Calculated properties

r²SCAN+rVV10 run on Ta3N5 (amorphous), reaction Ta-N + CH3OH → Ta-OCH3 + H-N of one molecule with one Ta-N bond, product, typical 2.04 Å bond, attacked Ta [6 N], leaving N [4 Ta, 99°, 112° and 127° to the bond] (remark: a learned potential made the glass; other bonds change too; the molecule splits at another bond first; the attacked bond doesn't fully break) finished: QTAIM charge of the attacked Ta center = 2.53 e, net atomic charge of the leaving N from Bader analysis = -1.59 e, Bader charge q of the O from the incoming molecule = -1.22 e, Bader charge on the transferred H atom = 0.44 e